Simulation summary

| Formula | System | Functional | Remark | ⁹⁵Mo Fermi-contact hyperfine constant [MHz] | Molybdenum-95 axial hyperfine coupling b (A∥ = a + 2b) [MHz] |
|---|---|---|---|---|---|
| AlN | Al-site Mo, charge +1, spin 1, about C3v symmetry, nucleus: Mo with 4 N at 1.96 to 2.06 Å, part of the defect and with the most spin | PBEsol on HSE06 geometries | transition-metal guests' couplings missed their lab check; the orbital term is left out, and may be large | 50.4 | -8.74 |